Computed values

When a Si atom (bonded to 3 O at 1.63 to 1.65 Å and 1 Si at 2.41 Å; 1.5 Å from the defect's centre; 3.0 Å into the amorphous SiO2 from the electrode's outer plane) at an O vacancy (3.9 Å into the amorphous SiO2 from the electrode's outer plane) in a stack of amorphous SiO$_2$ layer between (001)-oriented TaN electrodes with an additional 4.0 oxygen atoms per square nanometre is calculated with LAK ΔSCF on r2SCAN geometries (remark: atoms' shifts narrowly missed their lab check; one small model of the interface; the oxide's binding energies are probably too high), the core-level Si 2p binding energy (from the Fermi level, calibrated to one measured line) is 102.70 eV.
When In-N bond breaking by H2O in the water-solvated In(OH)F(H$_2$O)-NHIn(OH)$_2$(H$_2$O) cluster model of InN (3 further explicit waters, in pure water, hydrolysis) is calculated with r2SCAN-D4/SMD//B3LYP-D4 (remark: this method missed its lab check; includes the metal's uptake of water; the metal may hold too few waters; forms with a further bridge, which can be much lower, were left out), the Gibbs energy of the reactant complex relative to the separated reactants (25 °C) is -55.9 kJ/mol and the Gibbs energy of the transition state relative to the separated reactants (In-N breaks and H transfer, 25 °C) is 2.4 kJ/mol.
When β-Ga$_2$O$_3$ (C2/m) with substitutional Pb_Ga at a concentration of 3.2×10²¹ cm⁻³ (8.33% of Ga sites) (periodic array of neutral dopants, site beside 6 O, at the undoped r2SCAN lattice, site symmetry m, no spin-orbit coupling) is calculated with TASK on r2SCAN geometries (remark: not checked against measurements; its carriers are neither clearly free nor bound), the computed mean energy of the minority-spin impurity band in the gap (above the valence band edge) is 3.23 eV, the computed bottom of the minority-spin impurity band in the gap (above the valence band edge) is 2.61 eV, the computed top of the minority-spin impurity band in the gap (above the valence band edge) is 3.43 eV, the filling of the minority-spin impurity band in the gap is 1 %, the share on Pb of the minority-spin impurity band in the gap is 40 % and the share on Pb's neighbors of the minority-spin impurity band in the gap is 49 %.
We ran DD-r2SCAN on a Si$_{\mathrm{Hf}}$-V$_{\mathrm{O}}$ pair in baddeleyite-type hafnium(IV) oxide (on the O site with 3 Hf neighbours at a mean 2.08 Å, net spin 1 μB at charge +1 and 0 μB at charge 0, in a metastable form at charge +1) (remark: one charge is never the lowest (negative U); such values missed their lab check) and found that its relaxation energy (charge +1, from the geometry of charge 0) is 1.53 eV, its Huang Rhys factor (charge +1, from the geometry of charge 0) is 46, its effective phonon energy (charge +1, along the +1/0 configuration coordinate) is 29 meV, its relaxation energy (charge 0, from the geometry of charge +1) is 1.53 eV, its Huang Rhys factor (charge 0, from the geometry of charge +1) is 40 and its effective phonon energy (charge 0, along the +1/0 configuration coordinate) is 34 meV.
We ran r2SCAN+rVV10 on a single Al adatom on the adsorbate-free W-terminated WC(0001) face and found that its distance to the nearest W atom (at the easiest hop's saddle) is 2.59 Å, its height above the clean surface's outermost atom (at the easiest hop's saddle) is 2.11 Å, its Bader charge (at the easiest hop's saddle) is 0.44 e and its magnitude of its Hirshfeld spin moment (at the easiest hop's saddle) is 0.29 μB.
We ran LAK on r2SCAN geometries on an O atom (bonded to 2 Ga and 1 Zn at 1.81 to 1.94 Å) in Ga-Zn-O in the amorphous phase (Ga:Zn at. ratio 1:1) (defect-free, quenched sample 8) (remark: such values missed their lab check; a learned potential made the glass) and found that its quadrupole coupling C_Q of ¹⁷O is 3.91 MHz.
When a single W adatom on Ta(110) under 1.5% of biaxial tension is calculated with transition-state theory on r2SCAN+rVV10 (remark: not checked against measurements), the rate per path of hopping in the easiest direction (25 °C) is 0.0078 s⁻¹, the rate per path of hopping in the easiest direction (100 °C) is 6.3 s⁻¹, the rate per path of hopping in the easiest direction (250 °C) is 13000 s⁻¹ and the rate per path of hopping in the easiest direction (400 °C) is 890000 s⁻¹.
When yttrium diffusion by exchange with a vacancy in rhenium (space group P6$_3$/mmc) (on Re's site, paired with a vacancy of Re) is calculated with optB86b-vdW on r2SCAN geometries (remark: the same calculation in r2SCAN missed its lab check on differences between solutes; may not be converged with the cell's size), the activation energy of diffusion with equilibrium vacancies is 4.14 eV and the activation energy of diffusion at a fixed vacancy concentration is 0.80 eV.